First-principles data

With r²SCAN, we obtain for V6IrAu (Pm-3) a polycrystalline Poisson's ratio ν (Hill average) of 0.298, a vL (polycrystal) of 5.974 km s⁻¹, a polycrystalline transverse sound velocity of 3.203 km s⁻¹ and an elastic Debye temperature θD of 444.2 K.
Calculations on Sn3BiTe4 (R-3m, rhombohedral) with DFT-LDA yield a density of states N(E) averaged over approximately EF ± 0.2 eV of 0.558 states/eV per atom.
With HSE, we obtain for AuAl(100) surface (Pnma, orthorhombic) (9.3 Å thick layer) a work function Φ of 4.17 eV.
Calculations on the (110) surface of RhCo (I41/amd) (9.0 Å film) with HSE yield a density of states N(E) averaged over approximately EF ± 0.2 eV of 0.347 states/eV per atom, a degree of spin polarisation around EF of -18.93 % and a highest spin moment of any atom of 2.391 μB.
With GAM, we obtain for BaMg2S3(010) surface (Immm, orthorhombic) (12.9 Å thick layer) (remark: doubtful: it includes the strain energy of another functional's geometry) a surface formation energy of 0.37 J/m2.
Calculations on SrMg2Ag(001) surface (Cmcm, orthorhombic) (8.4 Å thick layer) with mTASK yield a density of states N(E) averaged over approximately EF ± 0.2 eV of 0.422 states/eV per atom.
Calculations on Zr3CoGe2(001) surface (Pnma, orthorhombic) (15.6 Å thick layer) with r²SCAN yield a mean distance to the closest neighbouring atom of 2.537 Å, a film thickness t from the outermost nuclear positions of 14.42 Å and a minimum nearest-neighbour distance of 2.332 Å.
Calculations on SrPtH4 (Immm, orthorhombic) with HSE yield a ΔEf of -0.61 eV atom⁻¹.